First-principles data

gas-phase ion-pair formation e⁻ + ZnMe(NCO) → Zn(NCO)⁻ + CH3⁺ + e⁻ by B2GP-PLYP-D3(BJ)//ωB97X-D3(BJ) (remark: not checked against measurements) => thermodynamic energy threshold E_thr at 0 K 10.82 eV
H interstitial in amorphous In2O3, Fermi level at the conduction band minimum, against ½H2 by HISS (remark: a learned potential made the glass; not checked against measurements; some of its traps are shallow in r2SCAN, and may ionise in a larger cell) => standard deviation of the formation energy over sites, charge state -1 0.53 eV
amorphous Al2O3 with 7.2 OH/nm², pentakis(dimethylamido)tantalum adsorbed, 1.11 nm² cell by transition-state theory on HSE06-D3(BJ)//r2SCAN+rVV10 (remark: not checked against measurements; crowded by its periodic images; includes a rearrangement of the surface; one patch of a glass that a learned potential made; the slab has a lower form) => Arrhenius activation energy of molecular desorption at 250 °C 1.54 eV, lg(k_des/s⁻¹), molecular desorption, T = 150 °C 3.8, lg(k_des/s⁻¹), molecular desorption, T = 250 °C 7.3, lg(k_des/s⁻¹), molecular desorption, T = 350 °C 9.7, lg(k_des/s⁻¹), molecular desorption, T = 450 °C 11.4
the gas-phase dissociative ionization e⁻ + Si(NCO) → Si + NCO⁺ + 2 e⁻ by B2GP-PLYP-D3(BJ)//ωB97X-D3(BJ) (remark: not checked against measurements) => thermodynamic energy threshold E_thr at 0 K 16.47 eV